DFT results

Task: estimate the MACE-MPA-0 (machine-learned potential) result for ordered Rb0.5Li0.5Br (Immm) (-0.75% uniaxial strain along [100]).
Answer: elastic strain energy 0.133 meV per atom and uniaxial tensile stress (negative in compression) -0.171 GPa